* plumbous oxide (PbO) [Pnma]: r2SCAN+rVV10 density 9.87 g/cm^3, E_coh 4.21 eV per atom [observed: PbO (phase not stated): density = 9.53 g/cm³ (specific gravity; yellow lead oxide, sold as litharge); PbO (red, P4/nmm): cohesive energy = 3.4214 eV per atom (0 K)]
* Rb2TeSe4 [C2/m]: r2SCAN+rVV10 (remark: without LO-TO splitting) highest Γ-point phonon frequency 256 cm^-1
* ZnTi3N2 [P-3m1]: DFT (r2SCAN) magnetic moment 0.00 μB per atom
* Ba3ReN4I [I4/mcm]: DFT (r2SCAN) theoretical VBM–CBM gap 2.33 eV
* Y2C2Se [C2/m]: r2SCAN+rVV10 minimum ħω_p over polarizations 2.43 eV, total solar absorptance of a smooth, flat surface 49 %, −ε′/ε″ (633 nm) 0.00, reflectance (633 nm) 39 %, visible light transmittance of a film 10 nm thick 79 %, polarization-dependent reflectance difference (633 nm) 73 points
* Ca2GaN [Cmcm]: r2SCAN+rVV10, for the best-conducting or the mean polarisation interband onset energy (interband ε₂ = 1, best-conducting or average polarisation) 0.36 eV, energy of the lowest-lying plasmon mode for the most conducting or the mean polarization 11.34 eV
* ZnNbOCl4 [Cm]: r2SCAN+rVV10 magnetic moment 0.00 μB per atom
* monoclinic NaSbS2 [C2/c]: r2SCAN+rVV10 electron effective mass 0.38 m0